{"formula": "dried amorphous SiO2, with strained, exposed Si and 1.4 free OH per nm²", "case": "surface Si atom (bonded to 4 O, and to S of the adsorbate; 1.5 Å below the adsorbate-free surface's top heavy atom) beside intact adsorbed H2S, coverage 0.69 per nm²", "xc": "PBEsol ΔSCF on r²SCAN+rVV10 geometries", "remark": "its lab check passed, but had no case like this; one small patch, and a learned potential made the glass; the surface is metastable, as it has a lower form", "Si 2p3/2 core-electron binding energy (CEBE) from the adsorbate-free substrate's vacuum level on a scale anchored to one measured line [eV]": 109.24, "XPS chemical shift of Si 2p3/2 from the substrate component [eV]": 0.67}